With DFT (r2SCAN), we obtain for Sr<sub>3</sub>MgC<sub>8</sub> in Cm (remark: doubtful: the cell and its end members may not have kept one structure) an energy of mixing from MgC2 and SrC2 in the C2/m structure of 44.17 meV/atom.